Calculations on the reaction H2(g) + Cl* → H* + HCl(g) (exchange with a surface group; the two bonds swap partners) at a surface Si atom on Si(001) surface with a 2×1 surface unit cell and Cl termination (A = 2.36 nm² per surface cell) with ωB97M-V//r²SCAN+rVV10 with a CCSD(T) cluster correction (remark: not checked against measurements) yield a ΔE_ads before reaction (negative if bound) of -0.04 eV, an energy of reaction between isolated reactants and isolated products of 0.70 eV, an energy change from separated reactants to products still adsorbed on the surface of 0.57 eV and a product desorption energy of 0.13 eV.